compound & case & method & remark & formation energy at the metal gate Fermi level, chemical potential from O$_{2}$ molecules [eV] & energy change on transferring O from this site to an interstitial site within the gate metal (negative if favorable) [eV] & gettering energy of this site's O at pre-existing N vacancies in the electrode (negative = favorable) [eV] \\
\hline
vacant O site in a stack of non-crystalline HfO$_{2}$ between TiN(111) contacts with 5.2×10¹⁴ more O atoms per cm² & 1.6 angstrom from the electrode's outer atomic plane at interface no. 2, bonding partners 3 Hf and 3 Ti, 8.6×10¹³ per square centimetre & HSE & one site in one model; run without spin; not checked against measurements & 4.98 & 5.98 & 0.57 \\